Within r2SCAN+rVV10 with HSE06 band edges, ScPSe₃S (space group #2) is found to have an n-type doping limit below the CBM of 0.01 eV.